First-principles data

rutile germanium dioxide (space group P4$_{2}$/mnm), Cu substitutional on Ge, charge 0, spin 3/2, about Cs symmetry, nucleus: O with 2 Ge at 1.85 Å and 1 Cu at 1.95 Å, 1.95 Å from the atom with the most spin, mean of 2 alike by HSE → l = 1 component of the spin population in the atom's PAW sphere 0.116 electrons
corundum (alumina), complex of interstitial Cu and a N substitutional on O, charge +2, spin 1, about C1 symmetry, nucleus: N with 4 Al at 1.90 to 2.03 Å and 1 Cu at 1.94 Å, part of the defect, 1.94 Å from the atom with the most spin by HSE → l = 1 component of the spin population in the atom's PAW sphere 0.307 electrons
wurtzite AlN (space group P63mc), Ge on Al's site next to S on N's site, charge +1, spin 1/2, about Cs symmetry, nucleus: N with 3 Al at 1.89 to 1.91 Å and 1 Ge at 1.91 Å, 1.91 Å from the atom with the most spin by HSE (remark: this charge is never the stable one) → l = 1 component of the spin population in the atom's PAW sphere 0.057 electrons
cubic yttrium oxide, complex of interstitial H and a Ge substitutional on Y, charge -1, spin 1/2, on the Y site with 6 O at a mean 2.28 Å, about C1 symmetry, nucleus: O with 1 Ge at 1.93 Å and 3 Y at 2.24 to 2.41 Å, 1.93 Å from the atom with the most spin by HSE (remark: this charge is never the stable one) → l = 1 component of the spin population in the atom's PAW sphere 0.032 electrons
HZO (HfZrO$_{4}$) (space group Pc), complex of a Si substitutional on Hf and a Mg substitutional on Hf, polar orthorhombic phase, Hf and Zr in alternate (001) planes, charge -1, spin 1/2, about C1 symmetry, nucleus: O with 1 Hf at 2.04 Å, 1 Zr at 2.15 Å and 1 O at 2.34 Å, with the most spin by HSE (remark: this charge is never the stable one) → l = 1 component of the spin population in the atom's PAW sphere 0.621 electrons
monoclinic gallium oxide, Pt substitutional on Ga, charge 0, spin 1/2, on the Ga site with 6 O at a mean 2.00 Å, about C1 symmetry, nucleus: O with 3 Ga at 1.84 to 2.01 Å and 1 Pt at 2.29 Å, 2.29 Å from the atom with the most spin by HSE → l = 1 component of the spin population in the atom's PAW sphere 0.107 electrons